First-principles data

diamond cubic Si [Fd-3m], interstitial Sc, charge +2, spin 1/2, about C3v symmetry, nucleus: Sc with 10 Si at 2.49 to 2.83 Å, part of the defect and with the most spin; r²SCAN on HSE06 geometries (remark: not checked against measurements); quadrupole coupling eQVzz/h of ⁴⁵Sc: 6.36 MHz